[ωB97X-D3(BJ)] gaseous Sn(NCO)4, name: tetrakis(isocyanato)tin: Hirshfeld partial charge on tin = 0.89 e, Hirshfeld charge on each isocyanato ligand = -0.22 e
[ωB97X-D3(BJ)] gaseous SnMe2(NMe2)⁺, singlet, cation of: (dimethylamido)dimethyltin: Hirshfeld partial charge on tin = 0.80 e, charge per CH3 ligand (Hirshfeld) = 0.06 e, q_Hirshfeld(NMe2) = 0.09 e
[ωB97X-D3(BJ)] gaseous Sn(OMe)3⁺, singlet, cation of: trimethoxotin: Hirshfeld partial charge on tin = 1.06 e, Hirshfeld fragment charge of each methoxido ligand = -0.02 e
[ωB97X-D3(BJ)] gaseous Sn(allyl)Cl3⁺, doublet, rearranged, cation of: (allyl)trichlorotin: Hirshfeld partial charge on tin = 0.65 e, Hirshfeld charge on each Cl atom = -0.05 e, Hirshfeld spin population on the Sn atom = 0.09, Hirshfeld spin population on each Cl atom = 0.04
[ωB97X-D3(BJ)] gaseous SnH2Br2⁺, doublet, cation of: dibromodihydridotin: Hirshfeld partial charge on tin = 0.66 e, Hirshfeld charge on each H atom = 0.01 e, Hirshfeld charge on each Br atom = 0.16 e, Hirshfeld spin population on the Sn atom = 0.01, Hirshfeld spin population on each H atom = 0.00, Hirshfeld spin population on each Br atom = 0.50
[ωB97X-D3(BJ)] gaseous SnMe3(OCH2CF3), name: trimethyl(2,2,2-trifluoroethoxo)tin: Hirshfeld partial charge on tin = 0.58 e, charge per CH3 ligand (Hirshfeld) = -0.10 e, Hirshfeld charge on the 2,2,2-trifluoroethoxo ligand = -0.29 e
[ωB97X-D3(BJ)] gaseous SnMe3(NHMe)⁻, doublet, anion of: trimethyl(methylamido)tin (remark: the ion is at best metastable): Hirshfeld partial charge on tin = 0.24 e, least positive Hirshfeld (stockholder) charge on one coordinated methyl group = -0.32 e, most positive methyl ligand charge (Hirshfeld) = -0.26 e, Hirshfeld charge on the methylamido ligand = -0.40 e, Hirshfeld spin population on the Sn atom = 0.49, minimum Hirshfeld spin population on a single methyl ligand = 0.02
[ωB97X-D3(BJ)] gaseous SnBr, name: tin monobromide: Hirshfeld partial charge on tin = 0.23 e, Hirshfeld partial charge on bromine = -0.23 e, Hirshfeld spin population on the Sn atom = 0.92, Hirshfeld spin population on the Br atom = 0.08
[ωB97X-D3(BJ)] gaseous SnMe(NMe2)3⁻, doublet, anion of: tris(dimethylamido)(methyl)tin: Hirshfeld partial charge on tin = 0.40 e, Hirshfeld (stockholder) charge of the coordinated methyl group = -0.23 e, lowest Hirshfeld charge on a single dimethylamido ligand = -0.42 e, max q_Hirshfeld(NMe2 ligand) = -0.36 e, Hirshfeld spin population on the Sn atom = 0.48, Hirshfeld spin population of the methyl group = 0.04
[ωB97X-D3(BJ)] gaseous SnMeBr, name: bromo(methyl)tin: Hirshfeld partial charge on tin = 0.40 e, Hirshfeld (stockholder) charge of the coordinated methyl group = -0.16 e, Hirshfeld partial charge on bromine = -0.24 e
[ωB97X-D3(BJ)] gaseous SnHBr3⁺, doublet, cation of: tribromohydridotin: Hirshfeld partial charge on tin = 0.61 e, Hirshfeld partial charge on hydrogen = 0.03 e, Hirshfeld q_min(Br) = 0.04 e, most positive Hirshfeld charge on a single Br atom = 0.17 e, Hirshfeld spin population on the Sn atom = 0.01, Hirshfeld spin population on the H atom = 0.00
[ωB97X-D3(BJ)] gaseous SnCl3(OPh), name: trichloro(phenoxo)tin: Hirshfeld partial charge on tin = 0.63 e, Hirshfeld charge on each Cl atom = -0.15 e, Hirshfeld charge on the phenoxo ligand = -0.20 e
[ωB97X-D3(BJ)] gaseous SnMe2(SiH3)⁻, singlet, anion of: dimethyl(silyl)tin: Hirshfeld partial charge on tin = -0.10 e, charge per CH3 ligand (Hirshfeld) = -0.28 e, Hirshfeld charge on SiH3 = -0.33 e
[ωB97X-D3(BJ)] gaseous SnH(OMe)2⁺, singlet, cation of: hydridodimethoxotin: Hirshfeld partial charge on tin = 1.03 e, Hirshfeld charge q of the H atom bonded only to the central Sn = 0.05 e, Hirshfeld fragment charge of each methoxido ligand = -0.03 e
[ωB97X-D3(BJ)] gaseous SnBr4⁺, doublet, cation of: tin tetrabromide: Hirshfeld partial charge on tin = 0.55 e, Hirshfeld q_min(Br) = 0.05 e, most positive Hirshfeld charge on a single Br atom = 0.17 e, Hirshfeld spin population on the Sn atom = 0.01, min. Hirshfeld spin on one Br atom = -0.01, highest Hirshfeld-partitioned spin population at a single Br center = 0.50
[ωB97X-D3(BJ)] gaseous SnCl3(NiPr2)⁺, doublet, cation of: trichloro(diisopropylamido)tin (remark: the ion is at best metastable): Hirshfeld partial charge on tin = 0.64 e, Hirshfeld charge on each Cl atom = -0.08 e, Hirshfeld charge on the diisopropylamido ligand = 0.59 e, Hirshfeld spin population on the Sn atom = 0.02, Hirshfeld spin population on each Cl atom = 0.01, Hirshfeld spin population on the diisopropylamido ligand = 0.97